Simulation summary

MS-PBEl predicts that Nb$_{2}$RuCu [P4/mmm] has an electronic DOS in a window of about ±0.2 eV centered on the Fermi energy of 0.777 states/eV per atom and a mean carrier speed at the Fermi energy of 4.962 10⁵ m/s.
HSE06 predicts that W3Ru [Immm] has an electronic DOS in a window of about ±0.2 eV centered on the Fermi energy of 0.595 states/eV per atom and a mean carrier speed at the Fermi energy of 5.421 10⁵ m/s.
r²SCAN predicts that Ta$_{3}$Ru$_{4}$Al [Cmmm] has an electronic DOS in a window of about ±0.2 eV centered on the Fermi energy of 0.736 states/eV per atom.
HSE06 gives HgCu [P-6m2] an electronic DOS in a window of about ±0.2 eV centered on the Fermi energy of 0.246 states/eV per atom.
r²SCAN gives YCd$_{5}$ [F-43m] an electronic DOS in a window of about ±0.2 eV centered on the Fermi energy of 0.447 states/eV per atom.
r2SCAN+rVV10 predicts that LaNiGe2Sn [I4mm] has an electronic DOS in a window of about ±0.2 eV centered on the Fermi energy of 0.257 states/eV per atom.
OFR2 gives Ir$_{2}$In$_{2}$B [Immm] an electronic DOS in a window of about ±0.2 eV centered on the Fermi energy of 0.311 states/eV per atom.
PBEsol predicts that FeB-type TiSi [Pnma] (-1% (001) biaxial strain) has an electronic DOS in a window of about ±0.2 eV centered on the Fermi energy of 0.300 states/eV per atom, a strain energy of 3.168 meV per atom and an average in-plane stress (tensile positive) of -3.526 GPa.
BLYP predicts that KZn2Cd2As3 [R-3m, rhombohedral] has an electronic DOS in a window of about ±0.2 eV centered on the Fermi energy of 0.113 states/eV per atom.
HSE06 gives YPtAl [P-62m] (remark: doubtful: the average over energy may be far from the value at the Fermi level itself, and can even change the other way) an electronic DOS in a window of about ±0.2 eV centered on the Fermi energy of 0.486 states/eV per atom.
OFR2 predicts that ZrZnCu4 [F-43m] (on the lattice of ZrAuCu4) has an electronic DOS in a window of about ±0.2 eV centered on the Fermi energy of 0.266 states/eV per atom.
r²SCAN predicts that Mo$_{2}$P$_{3}$ [P-6m2] has an electronic DOS in a window of about ±0.2 eV centered on the Fermi energy of 0.196 states/eV per atom.
PBEsol gives P2O2Te [I4/mmm] an electronic DOS in a window of about ±0.2 eV centered on the Fermi energy of 0.234 states/eV per atom.
SG4 predicts that ordered Si$_{2.5}$Ge$_{0.5}$C$_{2}$ [Cm] has an electronic DOS in a window of about ±0.2 eV centered on the Fermi energy of 0.097 states/eV per atom.
r²SCAN gives ordered Ta$_{0.5}$Nb$_{0.5}$Mo$_{3}$ [P4/mmm] an electronic DOS in a window of about ±0.2 eV centered on the Fermi energy of 0.461 states/eV per atom.
optB88-vdW predicts that theta-TaN [P-6m2] (+1.5% (10-10) biaxial strain) has an electronic DOS in a window of about ±0.2 eV centered on the Fermi energy of 0.031 states/eV per atom, a strain energy of 11.28 meV per atom and an average in-plane stress (tensile positive) of 10.95 GPa.
r²SCAN gives MnAu$_{2}$Ga [Fm-3m] (uniaxial strain ε = +2.4% along [110]) an electronic DOS in a window of about ±0.2 eV centered on the Fermi energy of 0.359 states/eV per atom, a mean carrier speed at the Fermi energy of 9.185 10⁵ m/s, a spin polarization ratio near the Fermi energy of -21.06 % and a highest spin moment of any atom of 4.231 μB.
HISS+SOC predicts that TiW$_{2}$Pt$_{2}$Al$_{3}$ [P4mm] has an electronic DOS in a window of about ±0.2 eV centered on the Fermi energy of 0.279 states/eV per atom.
PBEsol gives SbGa$_{4}$PAs$_{4}$ [R3m] (at p = 2 GPa) an electronic DOS in a window of about ±0.2 eV centered on the Fermi energy of 0.341 states/eV per atom.
HSE06 gives HfTiMoNi [P4mm] an electronic DOS in a window of about ±0.2 eV centered on the Fermi energy of 0.639 states/eV per atom and a mean carrier speed at the Fermi energy of 4.392 10⁵ m/s.
HSE06 gives NbRh$_{2}$Al [P4/mmm] an electronic DOS in a window of about ±0.2 eV centered on the Fermi energy of 0.406 states/eV per atom and a mean carrier speed at the Fermi energy of 7.489 10⁵ m/s.
r²SCAN predicts that Zr$_{2}$WN$_{3}$ [Immm] has an electronic DOS in a window of about ±0.2 eV centered on the Fermi energy of 0.368 states/eV per atom.
optB88-vdW gives SrPtCuZn [R3m] an electronic DOS in a window of about ±0.2 eV centered on the Fermi energy of 0.378 states/eV per atom and a mean carrier speed at the Fermi energy of 6.233 10⁵ m/s.
r²SCAN gives VHfTaC$_{3}$ [Imm2] an electronic DOS in a window of about ±0.2 eV centered on the Fermi energy of 0.379 states/eV per atom, an unscreened plasma energy averaged over polarisation directions of 5.093 eV and a bulk resistivity × MFP, directional mean of 10.62 10⁻¹⁶ Ω m².
WC predicts that YPt [Cmcm] has an electronic DOS in a window of about ±0.2 eV centered on the Fermi energy of 0.702 states/eV per atom and a mean carrier speed at the Fermi energy of 4.640 10⁵ m/s.
PBEsol gives TiVRuC [P-3m1] an electronic DOS in a window of about ±0.2 eV centered on the Fermi energy of 0.679 states/eV per atom, a G$_{VRH}$ of 74.45 GPa, a Hill Young's modulus E$_{H}$ of 202.9 GPa, a c$_{11}$ of 417.0 GPa, a c$_{12}$ of 166.4 GPa and a c$_{13}$ of 150.1 GPa.
OFR2 predicts that CaNiPb [P4/nmm] has an electronic DOS in a window of about ±0.2 eV centered on the Fermi energy of 0.770 states/eV per atom.
optB88-vdW gives Ta5Rh [Cmmm] an electronic DOS in a window of about ±0.2 eV centered on the Fermi energy of 0.780 states/eV per atom.
vdW-DF2 gives BaMg$_{2}$Ag$_{4}$ [I4/mmm] (remark: doubtful) an electronic DOS in a window of about ±0.2 eV centered on the Fermi energy of 0.364 states/eV per atom.
LDA gives Y$_{3}$Sc$_{3}$CuSi$_{2}$ [P-62m] (remark: doubtful: the average over energy may be far from the value at the Fermi level itself, and can even change the other way) an electronic DOS in a window of about ±0.2 eV centered on the Fermi energy of 1.543 states/eV per atom.
SCAN predicts that Ba$_{2}$MgRh [R3m] has an electronic DOS in a window of about ±0.2 eV centered on the Fermi energy of 0.875 states/eV per atom and a mean carrier speed at the Fermi energy of 3.067 10⁵ m/s.
HSE06 gives SrAu$_{2}$Si$_{2}$ [I4/mmm] an electronic DOS in a window of about ±0.2 eV centered on the Fermi energy of 0.259 states/eV per atom.